Computed values

Within HSE06, an In-site vacancy near the interface of Al2O3 atop In-terminated InP(001) (1.2 Å into the InP from interface 1, the upper cation-terminated (001) face of InP against Al2O3, at a site bonded to 2 O + 2 P) (remark: one site in one model; a metastable level; the defect moves or rebonds away from this site; includes a wider rearrangement of the stack; not converged with the cell's size; this method missed its lab check) is found to have an Et − Ev (+1/0), InP of 1.25 eV, a CTL (+1/0) depth below the InP CBM of 0.08 eV, a +1/0 trap level above the valence band edge of amorphous Al2O3 of 2.97 eV and an energy from the +1/0 transition level up to the amorphous Al2O3 CBM of 2.47 eV.
Within r2SCAN, a single O vacancy near where HfO2 meets the In-terminated (001) face of InP (1.2 Å into the amorphous HfO2 from interface 1, the upper cation-terminated (001) face of InP against HfO2, at a site bonded to 2 Hf + 1 In) (remark: one site in one model; a nearby site is lower; a lower state of another sort isn't counted; a lower structure may be missing; the same calculation in HSE06 missed its lab check) is found to have an Et − Ev (+2/0), InP of 0.75 eV.